Q: What does r2SCAN meta-GGA give for the (110) facet of cubic hafnium orthosilicate (HfSiO₄) (F-43m, no. 216) (8.7 Å film) (remark: doubtful: it includes the strain energy of another functional's geometry)?
A: The surface formation energy is 1.67 J/m^2.

Q: What does DFT (PBEsol) give for the (110) facet of titanium mononitride (TiN) (4.5 Å film)?
A: The surface formation energy is 3.13 J/m^2.